[GGA-PBEsol] orthorhombic Cu9AlIn2 [Immm]: average distance d_avg from In to the 8 nearest atoms = 2.631 Å
[AM05] orthorhombic FeCo2PtNi4 [Pmmm], neutral Ni vacancy (next to 4 Co, 4 Fe and 4 Ni), 32-atom cell, chemical potentials of the pure elements (remark: doubtful: it includes the strain energy of another functional's geometry): energy of formation = 2.58 eV
[PET-MAD-S 1.6 (machine-learned potential)] rhombohedral ordered K0.5Na0.5HgBr3 [R-3], (11-20) slab, 10.7 Å thick film (remark: doubtful: the cells may differ in a second way, such as a distortion that only some of them made, so their differences needn't come from the stated change): E_surf = 0.10 J/m2
[B1WC] beta-NaN3, substitutional O on the N site (4-fold site), substituted fraction x = 1/39 (remark: doubtful: the cell's symmetry or starting geometry may have kept it from a lower structure): calculated maximum gap around the Fermi energy = 3.462 eV, calculated gap between the highest occupied and lowest unoccupied levels = 1.737 eV
[HSEsol+SOC] monoclinic Ag2In3Sn2 [C2/m], (100) slab, 8.3 Å thick film (remark: doubtful: it includes the strain energy of another functional's geometry): E_surf = 0.46 J/m2
[DD-PBE0] trigonal ordered Cd0.875Zn0.125S0.75Se0.25 [P3m1], neutral Se vacancy (next to 4 Cd), 48-atom simulation cell: calculated maximum gap around the Fermi energy = 2.327 eV, calculated gap between the highest occupied and lowest unoccupied levels = 2.327 eV
[GGA-PBEsol] tetragonal BaAl2Sn2 [I4/mmm]: c33 = 56.67 GPa, c44 = 12.08 GPa, Voigt-Reuss-Hill Poisson ratio ν_VRH = 0.368, longitudinal sound speed in the polycrystalline material = 3.396 km/s, isotropic aggregate VS = 1.554 km/s, θD from elastic constants = 173.9 K
[HSE] rhombohedral ordered In0.5Ga0.25Al0.25As [R3m], neutral Ga-on-Al antisite, 32-atom simulation cell: calculated maximum gap around the Fermi energy = 0.737 eV, calculated gap between the highest occupied and lowest unoccupied levels = 0.737 eV
[r²SCAN] cubic Ti3Sn [Pm-3m], substitutional As on the Sn site, substituted fraction x = 1/8: mean density of states in a window of roughly ±0.4 eV centred on EF = 1.303 states/eV per atom
[r²SCAN] orthorhombic ordered Cd0.125Zn0.875Se0.25Te0.75 [Pmm2], neutral Zn vacancy (site 2 of 5), 32-atom cell, chemical potentials of the pure elements: energy of formation = 2.57 eV
[BEEF-vdW] PtFeO2, film, in (11-20) orientation,, ca. 8 Å thick, in the ordered crystal's own setting, outermost Fe sites occupied by Co: mean density of states in a window of roughly ±0.2 eV centred on EF = 0.874 states/eV per atom, degree of spin polarisation around EF = -25.96 %, highest spin moment of any atom = 1.958 Bohr magnetons
[GGA-PBEsol] tetragonal Fe5Co2Pt2Ni [P4mm], (110) slab, 7.6 Å thick film: magnetic moment = 1.92 μB/atom
[HSE06+D3(BJ)] HfTaSe3Te [P3m1], neutral Se vacancy (site 1 of 3), 24-atom cell: mean density of states in a window of roughly ±0.4 eV centred on EF = 0.393 states/eV per atom
[HSE] monoclinic BaWN3 [C2/m], (110) slab, 14.9 Å thick film: E_vac − E_CBM = 0.91 eV
[SOGGA11-X] hexagonal CsVI3 [P63/mmc], neutral vanadium vacancy, 30-atom simulation cell (remark: not the ground state; doubtful): calculated maximum gap around the Fermi energy = 4.016 eV, calculated gap between the highest occupied and lowest unoccupied levels = 4.016 eV
[GGA-PBEsol] Pt5Pd [P4/mmm]: mean atomic volume = 14.9 A^3/atom
[AM05] monoclinic Cd2SnPbAs2Sb2 [C2]: mean atomic volume = 32.2 A^3/atom
[mBEEF] tetragonal Ag3GeS4 [I-42m]: mean density of states in a window of roughly ±0.4 eV centred on EF = 0.545 states/eV per atom
[PET-MAD-S 1.6 (machine-learned potential)] rhombohedral Ga7P3As4 [R3m]: Hill-averaged shear modulus GH = 43.79 GPa, aggregate Young's modulus Y (VRH) = 108.5 GPa, c11 = 135.5 GPa, c12 = 40.43 GPa, c13 = 31.46 GPa, c33 = 144.8 GPa
[HSE] hexagonal Al2C [P63/mmc]: calculated smallest valence-to-conduction band gap at the same k-point = 1.205 eV
[HSE] orthorhombic HfPtGe [Pnma], (001) slab, 11.5 Å thick film: electron work function = 4.21 eV
[GGA-PBEsol] rhombohedral V2CrGaO6 [R3], substitutional Ni on the vanadium site (site 1 of 2), substituted fraction x = 1/8: mean density of states in a window of roughly ±0.4 eV centred on EF = 0.447 states/eV per atom, degree of spin polarisation around EF = 88.34 %, M_tot per cell = 3 Bohr magnetons, highest spin moment of any atom = 2.248 Bohr magnetons
[DD-PBE0] wurtz-stannite MgCu2SiS4, substitutional Sr on the Mg site, substituted fraction x = 1/4: calculated maximum gap around the Fermi energy = 2.947 eV, calculated gap between the highest occupied and lowest unoccupied levels = 2.947 eV [measured: undoped MgCu2SiS4 (orthorhombic, Pmn21): band gap = 3.2 eV]
[r²SCAN+rVV10] wolframite-type NiMoO4 [P2/c], substitutional Zr on the Ni site, substituted fraction x = 1/4 (remark: not the ground state): substitution energy = -5.42 eV
[SCAN+rVV10] hexagonal Nb4GeC2Sb [P-6m2]: mean density of states in a window of roughly ±0.4 eV centred on EF = 0.432 states/eV per atom
[HISS] tetragonal MgY2Pd3Al4 [P-4m2]: mean density of states in a window of roughly ±0.4 eV centred on EF = 0.445 states/eV per atom
[DFT-LDA] rhombohedral ZnS2C2O6F6 [R-3], 2D sheet, 1-layer: ionization potential (IP) = 7.98 eV
[r²SCAN+rVV10] hexagonal Mg3PdAl3Ge2 [P-62m], (10-10) slab, 5.8 Å thick film: mean density of states in a window of roughly ±0.2 eV centred on EF = 0.324 states/eV per atom
[GGA-PBEsol] tetragonal ordered In0.5Ga0.5P0.5As0.5 [P-4m2], neutral P-on-As antisite, 32-atom cell, chemical potentials of the pure elements: energy of formation = -0.11 eV
[r²SCAN] rhombohedral ordered In0.2Ga0.8P0.2Sb0.8 [R3m], neutral In-on-Sb antisite (site 2 of 4), 30-atom simulation cell: mean density of states in a window of roughly ±0.4 eV centred on EF = 0.202 states/eV per atom
[r²SCAN] tetragonal LaAgO [P4/nmm], (100) slab, 10.0 Å thick film: ⟨dNN⟩ = 2.458 Å, slab thickness between the outermost nuclei = 8.261 Å, shortest interatomic distance = 2.259 Å
[SOGGA] monoclinic Hg6TeSSe4 [Cm]: Hill-averaged shear modulus GH = 13.65 GPa, aggregate Young's modulus Y (VRH) = 37.66 GPa, Γ-point frequency of the computational cell's topmost phonon branch = 249.9 cm-1, Voigt-Reuss-Hill Poisson ratio ν_VRH = 0.379, longitudinal sound speed in the polycrystalline material = 2.954 km/s, isotropic aggregate VS = 1.303 km/s